Computed values

According to DFT-HSE06, the H-H pair (Hᵢ–Hᵢ) in monoclinic ZrO₂ (space group #14) (ground-state configuration in each charge state) (remark: the pair may not be bound; not checked against measurements) has a minimum eigenvalue of the elastic dipole tensor P(q = +2), electron chemical potential at the VBM (positive for a defect that expands the host) of -2.6 eV, an elastic dipole P_mid (intermediate eigenvalue, positive for outward expansion of the crystal), charge +2, EF = VBM of 3.9 eV and a P1 in the +2 charge state for EF = Ev (elastic dipole principal values ordered P1 ≥ P2 ≥ P3, positive for dilatation of the crystal) of 11.6 eV.

According to r2SCAN with a full core hole, a random O atom in amorphous 1:2:1 indium-gallium-zinc oxide (defects: none) (remark: such values missed their lab check; a learned potential made the glass) has an intensity-weighted mean energy of O K-edge absorption in the 528–548 eV range, averaged over the 3 sites where the absorber bonds to 1 In, 2 Ga and 1 Zn, with spectra broadened by 1 eV and calibrated to the measured peak of ZnO of 538.84 eV and an intensity-weighted mean energy of O K-edge absorption in the 528–548 eV range, averaged over the 3 sites where the absorber bonds to 1 In, 1 Ga and 1 Zn, with spectra broadened by 1 eV and calibrated to the measured peak of ZnO of 538.67 eV.

According to scalar-relativistic ωB97M-V, the hydrogen–yttrium neutral-atom pair in isolation (zero of energy at infinitely separated atoms, lowest electronic state obtained) (remark: not checked against measurements) has an interaction energy at a separation of 0.25 Å of 516.3 eV, an interaction energy at a separation of 0.3 Å of 355.8 eV, an interaction energy at a separation of 0.35 Å of 257.9 eV, an interaction energy at a separation of 0.4 Å of 192.3 eV, an interaction energy at a separation of 0.45 Å of 145.2 eV and an interaction energy at a separation of 0.5 Å of 110.4 eV.

According to DFT-r2SCAN, C on O's site next to Lu on Hf's site in monoclinic HfO2 (space group P21/c) (charge +3, at a 3-fold site of O, C1 symmetry, local vibrational mode: the 2nd highest of 3, an asymmetric O-C-O stretch) (remark: its lab check passed, but had no case like this; the structure may be metastable in r2SCAN) has a harmonic vibrational frequency of 1162 cm^-1, a harmonic wavenumber ν̃ with the defect's carbon-12 atom replaced by carbon-13 of 1131 cm^-1 and a harmonic frequency ω with an O atom 1.33 Å away from the defect's C labeled as ¹⁸O instead of ¹⁶O of 1146 cm^-1.

According to DFT-PBEsol, structurally amorphous ZrSi₂ (liquid-quenched) (remark: a learned potential made the glass) has a density of states at the Fermi level of 0.44 states/(eV atom) and an energy above the Cmcm crystal of 0.302 eV/atom.

At the r2SCAN ΔSCF on r2SCAN+rVV10 geometries level, a C atom (in CH3; bonded to 3 H, and to 3 Mo of the surface) of the adsorbed product of the step SiMe3* → SiMe2* + Me* (earlier: SiMe3(NMe2) dissociates at its bond to NMe2) on clean (110) surface of molybdenum (surface concentration Γ = 0.89 nm⁻²) (remark: its lab check passed, but had no case like this; the product may have lower forms) shows a C 1s core-level binding energy relative to EF (calibrated against one experimental peak) of 284.28 eV.

At the transition-state theory on HSE06-D3(BJ)//r2SCAN+rVV10 level, the etch step (*O)SiF3 + HF(g) + NH3(g) → *OH + NH3(g) + SiF4(g) (HF breaking the last Si-O back bond, with NH3 as the proton's relay; once the site has reacted with 2 HF) on amorphous SiO₂ slab with an areal density of 4.1 OH per nm² (Si site, starting bonds (Å): F 1.56, F 1.57, F 1.57, O 1.60, cell 1.45 nm²) (remark: r2SCAN+rVV10 missed its lab check on barriers; one patch of a glass that a learned potential made; one site of one small amorphous model; the products lie above the transition state; the surface is metastable, as it has a lower form) shows a log10 of the kinetic constant in s⁻¹ for going from an intermediate over the transition state at 25 °C of 6.0, a log10 of the kinetic constant in s⁻¹ for going from an intermediate over the transition state at 250 °C of 9.3 and a log10 of the kinetic constant in s⁻¹ for going from an intermediate over the transition state at 600 °C of 11.0.

According to DFT-HSE06, a Cr-for-Al substitution (CrAl) in alpha-Al₂O₃ (space group #167) (ground-state configuration in each charge state) (remark: the supercell may bias an open shell's anisotropy; not checked against measurements) has a lowest principal elastic dipole moment at charge 0 (positive sign: defect expands the lattice) of 4.7 eV, a second-largest principal component of the elastic dipole tensor for charge state 0 (positive if the defect expands the lattice) of 5.2 eV and a maximum eigenvalue of the elastic dipole tensor Pij for q = 0 (positive = expansive) of 5.2 eV.

According to PBE0-D3(BJ)//ωB97X-D3(BJ), gaseous InCl(NH2) (name: amidochloroindium) (remark: not checked against measurements) has a first vertical ionization energy of 8.49 eV, an adiabatic ionization potential of 7.44 eV, an electron affinity at the fixed neutral geometry of 1.95 eV, an EA_ad of 2.45 eV and a VDE (anion) of 2.84 eV.

According to DD-PBE0 on HSE06 geometries, a vacant Al site (VAl) in AlN (charge -1, spin 1, about Cs symmetry, nucleus: Al with 4 N at 1.87 to 1.93 Å, 1.87 Å from the atom with the most spin, mean of 2 alike) has a ²⁷Al quadrupolar coupling constant of 6.30 MHz and a spin density integrated over the atom's Voronoi cell of -0.003 electrons.

According to rev-vdW-DF2, the reaction AlCl4* → AlCl3* + Cl* on Al/Co-terminated CoAl(110) (remark: this method puts whole depositions too far uphill; a bond is so stretched that an adsorbate may be little more than its pieces) has an energy of reaction with all species adsorbed separately of 0.06 eV.

At the r2SCAN-D4//PBE0-D3(BJ) level, the gas-phase reaction [InCl2I]2 → 2 InCl2I shows a dissociation enthalpy (T = 298 K) of 122.4 kJ/mol.

According to r2SCAN+rVV10, O₃ on NH-covered TiN(111) (θ = 1 ML NH, next-layer N sites) (coverage 1.08 per nm², reacted: split into O2H (with H from the surface, on Ti) and O (on Ti), 1 O-O bond opened) (remark: not checked against measurements; an idealized termination; other products may be lower) has an adsorption energy of the reacted state relative to the gas-phase molecule (negative if exothermic) of -4.68 eV.

At the scalar-relativistic CCSD(T) level, the hafnium–lead neutral-atom pair in isolation (zero of energy at infinitely separated atoms, lowest electronic state obtained) (remark: not checked against measurements) shows an interaction energy at a separation of 1 Å of 337.1 eV and an interaction energy at a separation of 1.1 Å of 216.7 eV.

According to r2SCAN-D4/SMD//B3LYP-D4 with no outer waters, the aqueous equilibrium [Sb(OH)4]⁻ + H4SiO4 ⇌ [Sb(H2SiO4)(OH)2(H2O)]⁻ + H2O (ligand, in any protonation state: silicate) (remark: not checked against measurements, and ωB97M-V/SMD's mean absolute error on binding constants is 8.1 log units) has a base-10 logarithm of the equilibrium constant at 25 °C of 3.0.

According to rev-vdW-DF2, the SiBrCl₂ adsorbate on a Si/Ti-terminated (131) slab of C54-type TiSi₂ (bulk axes a < b < c) has a d_min(Si–Ti), adsorbate Si to surface Ti of 2.54 Å, a minimum Si-Si bond length between adsorbate and surface of 2.89 Å, a d_min(Cl–Ti), adsorbate Cl to surface Ti of 2.41 Å, a d_min(Br–Ti), adsorbate Br to surface Ti of 2.65 Å, a longest intra-adsorbate Cl-Si bond length of 2.37 Å and an intra-adsorbate Si–Br bond length of 2.54 Å.

According to DFT-r2SCAN, an O atom (bonded to 2 In and 2 Zn at 1.92 to 2.35 Å) in amorphous In-Ga-Zn oxide (In:Ga:Zn = 4:2:3) (defect-free, quenched sample 4) (remark: such values missed their lab check; a learned potential made the glass) has a ¹⁷O quadrupole coupling C_Q (eQV_zz/h) of 4.52 MHz and an asymmetry parameter η of the electric field gradient tensor of 0.43.

According to RPBE//rev-vdW-DF2, H₂ on MeCp-covered Ir(111) (MeCp coverage 2.5 nm⁻²) (supercell area of 1.61 nm²) (remark: the same calculation in rev-vdW-DF2 missed its lab check on clean surfaces; the clean surface's cell may differ in width) has a change in E_ads with respect to the pristine surface (positive = less strongly bound) of 0.00 eV.

At the RPBE//rev-vdW-DF2 level, Rh₃Si₄ (space group #62) (remark: not checked against measurements) shows a Gibbs free energy of formation at 200 °C (harmonic approximation) of -0.689 eV per atom, a Gibbs free energy of formation at 300 °C (harmonic approximation) of -0.689 eV per atom and a Gibbs free energy of formation at 400 °C (harmonic approximation) of -0.689 eV per atom.

At the HSE06 on r2SCAN geometries level, an H atom (neighbours Ga at 1.51 Å (which has 3 O); nearest O at 2.24 and 2.64 Å) at an O vacancy holding one H (charge -1; as H on metal; the missing O was bonded to 2 In and 1 Ga; nearest metals Zn at 1.7 Å, In at 2.0 Å, In at 2.5 Å, Zn at 3.0 Å and Ga at 3.5 Å) in a-InGaZnO₄ (cooling rate 270 K/ps) (remark: such values missed their lab check, which had only other elements; a learned potential made the glass; it may ionize in a larger cell; metals trap two of the electrons, and in HSE06 such forms are almost never as stable as charge +1) shows a C_Q (e²qQ/h) of ²H of 0.096 MHz and an asymmetry parameter η of the electric field gradient tensor of 0.05.

According to ωB97M-V//ωB97X-D3(BJ), the exit-channel complex of the gas-phase NbBr₅ + AlH(CH₃)₂ → NbHBr₄ + Al(CH₃)₂Br ligand exchange (singlet state) (remark: not checked against measurements) has a ΔH_298 with respect to the isolated reactants of -155.0 kJ/mol.

According to DFT-PBEsol, the Σ9 (111)/(-1-15)[1-10] asymmetric tilt grain boundary in rock-salt TaC (remark: not checked against measurements) has an interfacial work of separation of 4.46 J/m2.

According to ωB97M-V/SMD//B3LYP-D4 with no outer waters, the neutral complex [Cu(C₄H₄O₄)(H₂O)₅] in water (octahedral, doublet, ligand bound by 1 carboxyl O; ligand, in any protonation state: succinate) has a Cu–ligand Wiberg bond order (carboxyl O donor) of 0.24, a Cu–Ow Wiberg bond index (min) of 0.06 and a maximum Cu–OH₂ Wiberg bond index of 0.18.

According to HSE06 on r2SCAN geometries, an O atom (bonded to 2 In and 1 Zn; 3.32 Å from the defect) at an O vacancy (charge +2; the missing O was bonded to 2 In and 1 Ga; nearest metals In at 2.0 Å, In at 2.2 Å, Ga at 2.3 Å, In at 3.6 Å and Zn at 3.8 Å) in amorphous 10:1:1 indium-gallium-zinc oxide (remark: such values missed their lab check; a learned potential made the glass; includes a lasting rearrangement of the glass) has a ¹⁷O quadrupole coupling C_Q (eQV_zz/h) of 5.59 MHz.

At the HISS level, a near-interface C dangling bond with three Si back-bonds at Al₂O₃/4H-SiC(0001) (1.0 Å into the 4H-SiC from interface 2, the C face, (000-1), of 4H-SiC against Al2O3, total charge +1, reaction: among the atoms of C-H + H in a bond of the channel, a step that breaks C-Si, C-H and Si-H and forms C-H, C-Si and O-Al) (remark: one path at one site in one model; a more direct path may be much lower; the same calculation in HSE06 missed its lab check) shows an activation barrier in the forward direction of 1.23 eV and an Ea,rev of 0.71 eV.

According to rev-vdW-DF2, Rh(211) with adsorbed CHCHCHCO has a d_min(C–Rh), adsorbate C to surface Rh of 1.97 Å, a d_min(O–Rh), adsorbate O to surface Rh of 2.15 Å, an intra-adsorbate C–H bond length of 1.10 Å, a max. C-C bond length (adsorbate) of 1.47 Å and an intra-adsorbate C–O bond length of 1.26 Å.

At the DFT (LDA) level, polar orthorhombic (space group No. 29) ZrO₂ co-substituted with La (3.12% of cation sites) and Y (3.12% of cation sites) plus compensating O-site vacancies (1.56% of O sites) (relaxed lattice parameters and positions (zero stress), one Zr₃₀LaYO₆₃ SQS, no configurational averaging) (remark: not checked against measurements) shows a lattice parameter a of 5.228 Å, a b-axis length of 5.032 Å and a lattice parameter c of 5.063 Å.

According to ωB97X-D3(BJ), the transition state for the oxidative addition reaction CuI + H₂ → CuH₂I in the gas phase (along the triplet reaction coordinate) has an imaginary frequency ν‡ (absolute value) of 1271 cm^-1, a Hirshfeld charge of the first reactant fragment of 0.18 e and a Nα − Nβ on the first reactant fragment of 1.38.

According to r2SCAN+rVV10, Mg single atom + V_S(top) + V_S(bottom), nearest pair, in free-standing 1T-HfS₂ monolayer (transition state for permeation through the layer) has a normal distance to the central plane of the 2D layer of 0.00 Å, a net atomic charge of Mg from Bader analysis of 1.23 e, a shortest Mg-Hf distance of 2.67 Å and an energy required to deform the sheet of 0.91 eV.

At the ωB97M-V//ωB97X-D3(BJ) level, the gas-phase ion-pair formation e⁻ + AlMe2(NEt2) → AlMe2⁻ + NEt2⁺ (rearranged) + e⁻ (remark: not checked against measurements) shows a 0 K thermochemical threshold energy of 8.27 eV.

According to r2SCAN+rVV10, one CO molecule in borophosphosilicate glass (BPSG) with 3 B and 2 P atoms per 14 Si atoms (Si₂₈B₆P₄O₇₅ cell) (at one cell's bottleneck, in a ring of 5 Si, 1 B, 1 P and 7 O atoms, centred 2.26 Å from the nearest atom of the undisturbed glass, closest contact C to B 2.58 Å, at the transition state) (remark: the glass is a bond-switching model) has a net molecular charge (Bader) of -0.01 e, an internuclear distance of the molecule's bond of 1.139 Å, a maximum displacement magnitude among the glass matrix atoms of 0.46 Å and a glass strain energy of 0.31 eV.

According to ωB97M-V/C-PCM//B3LYP-D4, the aqueous cleavage of the Si-Si bond of SiH-Si across the dimer of a nine-atom cage cut from Si(100) and capped with H (a cluster model of silicon) by HF (direct mechanism with no adduct intermediate, 3 additional explicit waters, etchant concentration 1 mol/L) (remark: this method missed its lab check; the change with temperature is unreliable; rough, as its top isn't a saddle) has a per-bond log10 TST rate (rate in s⁻¹) for 1 M etchant at T = 80 °C of -4.8.